Within r2SCAN, Ag3GeS4 (Pmn2_1, no. 31) is found to have a density of states N(E) averaged over approximately E_F ± 0.4 eV of 0.597 states/eV per atom.